{"compound": "Ca3Ni2Ga9", "space_group": "Immm", "method": "r²SCAN+rVV10", "net magnetic moment [μB per atom]": 0.00}
{"compound": "Sr7MnRu8F48", "space_group": "P1", "method": "r²SCAN", "remark": "the magnetic order is undecided", "net magnetic moment [μB per atom]": 0.17}
{"compound": "Cu2ZnSnTeSe3", "space_group": "P1", "method": "HSE06+D3", "net magnetic moment [μB per atom]": 0.00}
{"compound": "gold(I) bromide", "space_group": "P42/ncm", "method": "r²SCAN+rVV10", "net magnetic moment [μB per atom]": 0.00}
{"compound": "Li5SnP3", "space_group": "C2/c", "method": "r²SCAN", "net magnetic moment [μB per atom]": 0.00}
{"compound": "ordered MgTe0.75S0.25", "space_group": "I-42m", "method": "HSE06+D3", "net magnetic moment [μB per atom]": 0.00}
{"compound": "ordered Ta2Te0.5Se0.5", "space_group": "P4mm", "method": "r²SCAN+D4", "net magnetic moment [μB per atom]": 0.00}
{"compound": "FeAs2O6", "space_group": "P-31m", "method": "r²SCAN", "net magnetic moment [μB per atom]": 0.00}
{"compound": "Ru5Ir3", "space_group": "Pmm2", "method": "r²SCAN", "net magnetic moment [μB per atom]": 0.00}
{"compound": "BaAu2Bi2", "space_group": "P21/m", "method": "r²SCAN", "net magnetic moment [μB per atom]": 0.00}
{"compound": "Y3Ni19B10", "space_group": "C2/m", "method": "r²SCAN", "net magnetic moment [μB per atom]": 0.00}
{"compound": "La5AlSi2O13", "space_group": "Pm", "method": "r²SCAN", "net magnetic moment [μB per atom]": 0.00}
{"compound": "zinc titanium nitride", "space_group": "Pna21", "method": "r²SCANh", "net magnetic moment [μB per atom]": 0.00}
{"compound": "Ti2TaMo2", "space_group": "I4/mmm", "method": "r²SCAN", "remark": "the magnetic order is undecided", "net magnetic moment [μB per atom]": 0.16}
{"compound": "Sr2HfO4", "space_group": "P42/ncm", "method": "r²SCAN", "net magnetic moment [μB per atom]": 0.00}
{"compound": "ordered Cd0.9375Zn0.0625Se", "space_group": "Im-3m", "method": "B3LYP", "net magnetic moment [μB per atom]": 0.00}